Computed values

- amorphous InGaZnO4 (cooled at 3 K/ps), O atom (bonded to 2 Ga and 1 Zn at 1.88 to 1.97 Å), defect-free, quenched sample 2: r2SCAN (remark: such values missed their lab check; a learned potential made the glass) oxygen-17 quadrupolar coupling C_Q 4.81 MHz, electric field gradient asymmetry parameter 0.60